Li3PS3O (space group Cm) by r2SCAN meta-GGA (remark: doubtful: the cell and its end members may not have kept one structure) => mixing energy relative to Li$_3$PO$_4$ and Li$_3$PS$_4$ in the I$\bar{4}$2m structure 40.68 meV/atom